DFT results

PBE predicts that ordered Si0.5Ge0.5 (P-6m2, No. 187) (at 0.5 GPa) (remark: doubtful: the gap is so narrow that the bands may be crossed or inverted) has a theoretical energy band gap of 0.1 eV. In the lab, Si0.5Ge0.5 (alloy, amorphous) shows an optical gap of 1.45 eV (film, hydrogenated a-Si,Ge:H, about 50 at.% Ge, glow discharge, Tauc plot).
LDA predicts that InGaSSe (P-6m2, No. 187) (-3% uniaxial strain along [0001], other dimensions held) has a theoretical energy band gap of 0.4 eV.